Simulation summary

Crystal; Case; Functional; Remark; Activation energy barrier (Ea) [eV]; Reverse barrier from the adsorbed products [eV]
otherwise H-covered silicon(001)-2×1, strained by +3.0% in-plane; reaction Cl* + H* → HCl(g) (recombinative desorption) with one atom from each of two neighbouring top atoms that aren't dimerised (SiH-Cl and SiH-H), cell cross-section 2.51 nm² parallel to the surface; RPBE//r2SCAN+rVV10; "r2SCAN+rVV10 missed its lab check on barriers; a lower path may exist"; 2.09; 1.49